DFT results

With HSE06, we obtain for F on N's site next to a vacancy of Ga in wurtzite GaN in P63mc (charge +1, spin 1, about Cs symmetry, nucleus: N with 3 Ga at 1.87 to 1.88 Å, 3.41 Å from the atom with the most spin) (remark: the ground state is unsure) a principal ¹⁴N hyperfine value (smallest in size) of 6.26 MHz, a principal ¹⁴N hyperfine value (middle in size) of 6.71 MHz, a principal ¹⁴N hyperfine value (largest in size) of 16.2 MHz and a core-polarization part of the isotropic ¹⁴N hyperfine coupling of -3.38 MHz.
With RPBE, we obtain for the Hf adatom on Al-terminated D022 Al3Hf(001) (top atoms shifted to the lowest form found in the cut's own cell) (remark: the same calculation in r2SCAN missed its lab check on pure metals' adatoms; its lowest form is Hf on Al's site plus Al adatom) a migration barrier of 2.18 eV, an activation energy of diffusion, formation plus migration (stoichiometric crystal at 300 °C) of 2.90 eV and a saddle-point energy relative to the unreconstructed defect of 1.01 eV.
With r²SCAN+rVV10, we obtain for Mg on Sn's site in free-standing monolayer 1T-SnS2 (remark: not checked against measurements) a formation energy when neutral (from hcp Mg and α-Sn) of 0.01 eV.
Calculations on the hydrogen–zirconium complex (Hᵢ–Zr_Si) in low quartz (silica) (charge 0, spin 1/2, about C1 symmetry, nucleus: O with 2 Si at 1.61 Å, 3.72 Å from the atom with the most spin) with r²SCAN on HSE06 geometries (remark: this charge is never the stable one) yield a quadrupole coupling eQVzz/h of ¹⁷O of -5.41 MHz and a net spin on the atom (in its Voronoi cell) of 0.044 electrons.
Calculations on a neutral Nb atom interacting with a neutral Bi atom in vacuum (lowest-lying state found, rV(r)/(Z_1Z_2) in atomic units) with scalar-relativistic r²SCAN (remark: not checked against measurements) yield a screening function (0.4 Å apart) of 0.0636, a screening function (0.45 Å apart) of 0.0501, a screening function (0.5 Å apart) of 0.0400, a screening function (0.6 Å apart) of 0.0266, a screening function (0.7 Å apart) of 0.0182 and a screening function (0.8 Å apart) of 0.0125.
With DD-RSH-CAM, we obtain for interstitial tungsten (Wᵢ) in InP (indium phosphide) (remark: a lower state may be missing; a charge may not be stable; a further charge may be stable; this method missed its lab check) a highest stable charge of 4 e.
Calculations on thermal ALD of RuSi on Ru/Si-terminated CsCl-type RuSi(110) from RuF5, then SiH3CH3 (doses: 10 Pa for 2 s then 100 Pa for 10 s, with 5 s purges) with a mean-field microkinetic model on r²SCAN+rVV10//rev-vdW-DF2 (worse than guessing on published processes) (remark: this model missed its lab check; some by-products' volatility is assumed; saturation is unsure, as dense layers rebuild the surface; self-limited growth, off the film's composition, with solid C favoured) yield a net Ru growth per cycle (100 °C) of 6.5 atoms/nm², a net Si growth per cycle (100 °C) of 0.00 atoms/nm², a net Ru growth per cycle (200 °C) of 5.8 atoms/nm² and a net Si growth per cycle (200 °C) of 0.77 atoms/nm².
With PBEsol on r²SCAN geometries, we obtain for Si on Al's site (2.9 Å into the amorphous Al2O3 from the electrode's outer plane; nearest its centre are Si at 0.0 Å, O at 1.6 Å and O at 1.6 Å) in a stack of Mo(110)/a-Al₂O₃/Mo(110) stack with 6.2 extra O atoms per nm² (remark: atoms' shifts narrowly missed their lab check; one small model of the interface; the stack has a lower, rebuilt form; includes a wider rearrangement of the stack) an initial-state Al 2p binding-energy shift caused by the defect (one atom 3.1 Å from the defect's centre, the higher in value of 2 sorts there) of 0.65 eV, an initial-state O 1s binding-energy shift caused by the defect (one atom 3.1 Å from the defect's centre) of 0.29 eV, an initial-state Mo 3d binding-energy shift caused by the defect (one atom 3.3 Å from the defect's centre) of 0.03 eV, an initial-state Al 2p binding-energy shift caused by the defect (one atom 3.3 Å from the defect's centre) of 0.12 eV, an initial-state O 1s binding-energy shift caused by the defect (one atom 3.3 Å from the defect's centre) of -0.20 eV and an initial-state O 1s binding-energy shift caused by the defect (one atom 3.4 Å from the defect's centre) of 0.07 eV.
Calculations on the gas-phase dissociative ionization e⁻ + GeH2Ph → GeHPh⁺ + H + 2 e⁻ with PBE0-D3(BJ)//ωB97X-D3(BJ) (remark: not checked against measurements) yield a thermochemical threshold energy at 0 K of 10.18 eV.
With ωB97M-V/SMD//B3LYP-D4 with no outer waters, we obtain for [VCl(H₂O)₅]²⁺(aq) (six-coordinate octahedral, total spin 1) a Wiberg bond order from V to Cl of 0.71, a lowest Wiberg bond order from V to water of 0.28 and a highest Wiberg bond order from V to water of 0.42.
With r2SCAN, we obtain for an O atom (bonded to 2 In and 2 Zn; 2.92 Å from the defect) at an O vacancy holding one H (charge +1; as H on metal; the missing O was bonded to 2 In, 1 Ga and 1 Zn; nearest metals In at 1.8 Å, Zn at 2.2 Å, Ga at 2.2 Å, In at 2.5 Å and Zn at 3.4 Å) in In-Ga-Zn oxide (amorphous, 1:3:6 metal atomic ratio) (remark: such values missed their lab check; a learned potential made the glass; includes a lasting rearrangement of the glass) a quadrupole coupling C_Q of ¹⁷O of -1.04 MHz and a field-gradient asymmetry η of 0.73.
Calculations on a single Al vacancy on Al₃Ti(001) (D0_22 phase, Al termination) (lowest-energy termination, no surface reconstruction) with RPBE + transition-state theory with r²SCAN vibrations (remark: the same calculation in r2SCAN missed its lab check on pure metals' adatoms) yield a log10 of the defect's own diffusion coefficient in cm²/s at 300 °C of -4.3, a log10 of the surface mass-transport diffusivity δD in cm³/s at 100 °C (stoichiometric crystal) of -20.9, a log10 of the surface mass-transport diffusivity δD in cm³/s at 300 °C (stoichiometric crystal) of -16.8 and a log10 of the surface mass-transport diffusivity δD in cm³/s at 400 °C (stoichiometric crystal) of -15.6.